According to rVV10, FeCo4Mn in P6/mmm, #191 (remark: without LO-TO splitting) has a top optical phonon of 317 cm-1.